formula, case, theory, remark, result
CH3NHC* → CH3NC* + H* on Mo(110), -, optB88-vdW//rev-vdW-DF2, not checked against measurements, reaction energy (each species adsorbed separately) -0.66 eV
the reaction CH3C(O)2CHC(CH3)O* → CH3C(O)2CHC(CH2)O* + H* on Ru(10-15), -, r2SCAN+rVV10//rev-vdW-DF2, not checked against measurements, reaction energy (each species adsorbed separately) -0.80 eV
"amorphous Si3N4 film surface with NH2 and NH site densities of 4.3 and 4.3 nm⁻², respectively", "reaction [C4H11O3Si]* + Mo(CO)6 → [C4H11O3Si]Mo(CO)5* + CO at a full inhibitor layer of butyltrihydroxysilane (bound by Si(nBu)(OH)3 + NH2* → SiC4H11O3* + NH3; 3.4 per nm²), less one molecule per cell,, 1.16 nm² cell", optB88-vdW//r2SCAN+rVV10, not checked against measurements; its edge-sharing tetrahedra may be unusually reactive; one patch of a glass that a learned potential made; the reference layer relaxed to a lower form; the separated products may be too high; the slab has a lower form, reaction energy (from the separated reactants to the separated products) 0.12 eV
"Si(100)-(2×1) with two H per dimer, one on each dimer atom", "reaction Si-H* + MoCl5 → Si-MoCl4* + HCl, 1.18 nm² cell", rev-vdW-DF2//r2SCAN+rVV10, not checked against measurements, reaction energy (from the separated reactants to the adsorbed products) -0.42 eV; reaction energy (from the separated reactants to the separated products) -0.27 eV; desorption energy of the gaseous product 0.15 eV
the reaction CHCHCHC* → CHCHCH* + C* on Si-terminated C54-TiSi2(111), -, r2SCAN+rVV10//rev-vdW-DF2, not checked against measurements; the surface itself rearranges, reaction energy (each species adsorbed separately) -0.15 eV
a-HfO2 slab with 6.7 surface OH per nm², "reaction O-H* + HfI4 → O-HfI3* + HI at a full inhibitor layer of trimethoxy(propyl)silane (bound by Si(nPr)(OMe)3 + H* → SiC5H13O2* + CH4O; 2.5 per nm²), less one molecule per cell,, 1.19 nm² cell", rev-vdW-DF2//r2SCAN+rVV10, not checked against measurements; one patch of a glass that a learned potential made, reaction energy (from the separated reactants to the separated products) -0.39 eV
amorphous SiO2 with 4.1 OH per nm², "reaction OH* + BuNH2 → C4H10N* + H2O (BuNH2 = butylamine), 1.45 nm² cell", HSE06-D3(BJ)//r2SCAN+rVV10, not checked against measurements; one patch of a glass that a learned potential made; the gaseous product is hardly bound there; the slab has a lower form, reaction energy (from the separated reactants to the adsorbed products) 0.17 eV
the reaction Ir(CH2CHCHCH2)* + O* → Ir* + CH2CHCHCH2O* on Ir(211), -, optB88-vdW//rev-vdW-DF2, this method puts whole depositions too far uphill, reaction energy (each species adsorbed separately) 0.74 eV
a-Al2O3 slab with 7.2 surface OH per nm², "reaction O-H* + Ru(EtCp)(NC4H4) → O-Ru(NC4H4)* + EtCpH (Ru(EtCp)(NC4H4) = (ethylcyclopentadienyl)(pyrrolyl)ruthenium), 1.11 nm² cell", rev-vdW-DF2//r2SCAN+rVV10, not checked against measurements; one patch of a glass that a learned potential made; the slab has a lower form, "reaction energy (from the separated reactants to the adsorbed products) 0.23 eV; reaction energy (from the separated reactants to the separated products) 1.88 eV; reaction energy (from the separated reactants to the separated products, with the surface annealed) 1.49 eV; desorption energy of the gaseous product 1.64 eV"
the reaction AlH(Me-amd)* → Al(Me-amd)* + H* on Al/Ni-terminated NiAl(110), "Me-amd: N,N'-dimethylacetamidinate", RPBE//rev-vdW-DF2, this method puts whole depositions too far uphill, reaction energy (each species adsorbed separately) -0.09 eV
uncovered Rh(111) surface, "etch step HBr(g) → Br (on 3 Rh) + H (on 3 Rh) (HBr breaking its H-Br bond), 0.99 nm² cell", RPBE//r2SCAN+rVV10, not checked against measurements; its electronic state is in doubt; r2SCAN+rVV10's magnetism here may be an artefact, reaction energy (from the separated reactants to the product) -1.47 eV